Rh₂HfS₆ [P3̄1m, #162]
functional: r²SCAN+D4
density: 5.70 g/cm³
energy above competing phases: 173 meV/atom
states at Fermi level: 0.83 per eV per atom

Fe2IrTcO8 [P2]
functional: r2SCAN
density: 7.12 g/cm³
energy above competing phases: 57 meV/atom
cohesive energy: 5.17 eV/atom
states at Fermi level: 0.19 per eV per atom

lutetium oxide fluoride [R3̄m, #166]
functional: rev-vdW-DF2
density: 8.28 g/cm³
energy above competing phases: 114 meV/atom

Cs₂HgSn [P3₁21, #152]
functional: r2SCAN
density: 4.85 g/cm³
energy above competing phases: 47 meV/atom
cohesive energy: 1.58 eV/atom

plumboselite (Pb₃O₂(SeO₃))
functional: PBE
density: 7.20 g/cm³
cohesive energy: 4.08 eV/atom
lab value: density = 7.952 g/cm³ (plumboselite, orthorhombic, X-ray density)

copper tungsten sulfide [P4̄2c, #112]
functional: r2SCAN
density: 4.58 g/cm³
cohesive energy: 4.49 eV/atom

Ruddlesden–Popper Cs₂PbBr₄
functional: r²SCAN+rVV10
density: 4.29 g/cm³
energy above competing phases: 37 meV/atom
cohesive energy: 3.13 eV/atom

W₂OsB₂ [Cmmm, #65], NSP calculation
functional: r2SCAN
density: 17.22 g/cm³
cohesive energy: 7.48 eV/atom
states at Fermi level: 0.419 per eV per atom

SrCo₅P₃ [Cmcm, #63]
functional: r2SCAN
density: 6.70 g/cm³
energy above competing phases: 26 meV/atom
cohesive energy: 4.55 eV/atom

KCrTi3O8 [Cm]
functional: r2SCAN
density: 4.02 g/cm³
energy above competing phases: 12 meV/atom
cohesive energy: 6.20 eV/atom

mixed-valence perovskite CsAuI₃
functional: r²SCAN+rVV10
density: 5.83 g/cm³
energy above competing phases: -48 meV/atom
cohesive energy: 2.61 eV/atom

Ta₄AlC₃ MAX phase
functional: r2SCAN
density: 12.78 g/cm³
energy above competing phases: 2 meV/atom
cohesive energy: 7.94 eV/atom
states at Fermi level: 0.35 per eV per atom
lab value: density = 13.2 g/cm³ (β (413 MAX phase), theoretical density from lattice parameters)

sulvanite Cu3NbSe4 [P-43m]
functional: r²SCAN+rVV10
density: 5.63 g/cm³
energy above competing phases: -72 meV/atom
cohesive energy: 4.32 eV/atom

Rb2HgSe [Fm-3m]
functional: r²SCAN+rVV10
density: 5.51 g/cm³
cohesive energy: 2.19 eV/atom

rubidium aluminium molybdate [C2/m, #12]
functional: PBEsol
density: 3.38 g/cm³

YNi₂B₃ [I4/mmm, #139]
functional: r2SCAN
density: 5.89 g/cm³
energy above competing phases: 154 meV/atom
cohesive energy: 5.76 eV/atom
states at Fermi level: 0.30 per eV per atom